Si at the bcc W Σ5(001) twist boundary, substitutional (W replaced), solute loading 1.0 atoms per nm² | LAK + Landauer transport (remark: the same calculation in r2SCAN missed its lab check on pure metals' clean boundaries; may not be converged) | additional specific resistance due to the solute -0.24 fΩ m² | areal resistance 2.05 fΩ m² | ⟨R⟩, average electron reflection probability 61.6 % | Landauer G/A 0.3001 ×10¹⁵ S/m²
P at the Σ9 (114)[1-10] symmetric tilt grain boundary in fcc Ir, substituting for Ir, 0.8 solute atoms per nm² | PBEsol + spin-orbit coupling + Landauer transport (remark: the same calculation in r2SCAN missed its lab check on pure metals' clean boundaries; a lower structure may exist; may not be converged) | additional specific resistance due to the solute 0.012 fΩ m² | areal resistance 0.597 fΩ m² | ⟨R⟩, average electron reflection probability 53.7 % | Landauer G/A 0.9001 ×10¹⁵ S/m²